Calculated properties

r2SCAN predicts that hexagonal Cr$_{4}$VN$_{3}$ (P6$_{3}$/mmc) (remark: doubtful) has a computed band gap of 0.00 eV.
MACE-MPA-0 (machine-learned potential) gives tetragonal CrPt$_{5}$P (P4/mmm) (remark: without LO-TO splitting) a highest zone-center phonon frequency of 343 cm⁻¹.
r2SCAN gives monoclinic Zr$_{8}$Co$_{6}$PdPt (P2/m) a formation energy of -0.43 eV per atom.
r2SCAN gives hexagonal Ti$_{6}$Ge$_{2}$Pt (P-62m) (at the lattice parameters of Ti$_{6}$Ge$_{2}$Si) a density of states within about 0.2 eV of the Fermi level of 1.188 states/eV per atom, a shear modulus (Hill average) of 60.06 GPa, a Young's modulus (Hill average) of 160.2 GPa, an elastic constant C11 of 259.1 GPa, an elastic constant C12 of 129.3 GPa and an elastic constant C13 of 139.2 GPa.